Computed values

We ran PBEsol on Fe12Pt3Pd (I4/mmm) (+2% uniaxial strain along [001], other dimensions held) and found that its electronic density of states near the Fermi level (within about 0.4 eV) is 1.143 states/eV per atom, its spin polarisation of the electronic states near the Fermi level is -40.51 %, its maximum local spin moment is 2.696 μB, its energy relative to the unstrained structure is 2.995 meV atom⁻¹ and its applied uniaxial stress (σ > 0 for tension) is 3.721 GPa. When a freestanding sheet of Nb₂Se₃Te (+2% biaxial strain in its plane) is calculated with rev-vdW-DF2 (remark: doubtful), the electron work function is 5.66 eV.